First-principles data

Calculations on a pair made of Ga replacing Si and a Si monovacancy in 4H-silicon carbide (at the h site of Si and the k site of Si, spin moment 3 μB in charge state -2 and 2 μB in charge state -3) with r2SCAN (remark: the spin is unsure; the pair isn't bound at some charges; such energies were too low in their lab check) yield a vertical defect-to-conduction-band transition energy, initial charge -3 of 0.62 eV, a vertical emission energy for radiative hole capture at charge state -3 of 1.99 eV and a vertical optical ionization energy, hole to the valence band, initial charge state -2 of 2.56 eV.

Calculations on interstitial H near the interface of SiO2 on relaxed Si0.25Ge0.75(001) (interface 2, 1.0 Å into a-SiO2, charge +1: bonded to 1 Ge + 1 Si, charge -1: bonded to 1 Si) with HSE06 (remark: one site in one model; shallow levels aren't counted; its depth differs with its charge) yield a q(E_F = E_VBM), Si0.25Ge0.75 of 1 e and a thermodynamically stable charge state at E_F = E_CBM in Si0.25Ge0.75 of -1 e.

With HSE06, we obtain for Be on Ga's site next to Mg on Ga's site in wurtzite GaN [P63mc] (net spin 1 μB at charge +1 and 0 μB at charge 0) (remark: one charge is never the lowest (negative U); the spin is unsure) a configuration coordinate displacement ΔQ for the +1/0 transition of 2.01 amu^½ Å and a largest atomic displacement between the +1 and 0 charge states of 0.17 Å.

Calculations on the gas-phase reaction BF3(py) → BF3 + pyridine (py: pyridine) with ωB97M-V//PBE0-D3(BJ) (remark: this method missed its lab check) yield a free energy change ΔG for the reaction at 500 K, 1 bar of 19 kJ mol⁻¹ and a free energy change ΔG for the reaction at 700 K, 1 bar of -13 kJ mol⁻¹.

With r2SCAN ΔSCF, we obtain for an O atom (bonded to 2 Si at 1.62 to 1.65 Å with an angle of 141°; 1.9 Å from the defect's centre; 3.3 Å into the amorphous SiO2 from the electrode's outer plane) at an O vacancy (1.7 Å into the amorphous SiO2 from the electrode's outer plane) in a stack of W(110)/a-SiO2/W(110) stack with 1.8 extra O atoms per nm² (remark: atoms' shifts narrowly missed their lab check; one small model of the interface; the stack has a lower, rebuilt form; the oxide's binding energies are probably too high) an O 1s core-electron binding energy (CEBE) from the Fermi level, with one-line calibration to experiment of 531.95 eV.

Calculations on 2H-MoS2 (P63/mmc) with Ru on 4.17% of the Mo sites (7.7×10²⁰ cm⁻³) (bulk layered crystal, periodic array of neutral dopants, at the undoped r2SCAN+rVV10 lattice, site symmetry mm2, no spin-orbit coupling) with HSE06 on r2SCAN+rVV10 geometries (remark: not checked against measurements; another form is close in energy, and other methods may prefer it) yield a host-core-aligned shift of the conduction band minimum (CBM) with doping of 0.050 eV, an unfolded weight at the conduction band edge E_c of 74 % and a Ru-projected weight of the conduction-band edge of 0.8 %.

With r2SCAN+rVV10//rev-vdW-DF2, we obtain for the dissociation of adsorbed CH2CHC into adsorbed CHCHC and H on Pt(111) (remark: not checked against measurements) a surface reaction energy ΔE, each adsorbate in its own cell of 0.23 eV.

Calculations on the reaction O-H* + Hf(NMe2)4 → O-Hf(NMe2)3* + HNMe2 (first ligand exchange) on hydroxylated β-Ga2O3(010) surface (5.8 terminal OH nm⁻², 5.8 bridging OH nm⁻²) (1.37 nm² supercell) with HSE06-D3(BJ)//r2SCAN+rVV10 (remark: r2SCAN+rVV10 missed its lab check on barriers; a barrierless path may exist; a lower path may exist; a surface atom is also pulled from its site; other bonds change too; the path ends above the lowest product, and the step's own rise may be far lower) yield an overall energy barrier including desorption (largest rise from any state to a later one) of 0.86 eV.